Computed values

Ta2AlC in P63/mmc, Cu migration by the interstitial mechanism
functional: r2SCAN
μ(Cu) in the lowest-energy state: 0.0 Bohr magnetons
ground-state relaxation volume: 7.9 Å³
shortest Cu-Al distance in the lowest-energy state: 2.21 Å
shortest Cu-Ta distance in the lowest-energy state: 2.80 Å

RuAl in Pm-3m, cubic, Cu occupying the Al site at the (110) glide plane, sheared to the top of the [001] slip barrier,
functional: r2SCAN
remark: this method probably overstates the magnetism
magnetic moment of Cu at the site nearest the fault plane: 0.08 Bohr magnetons
magnetic moment of Cu far from the fault: 0.00 Bohr magnetons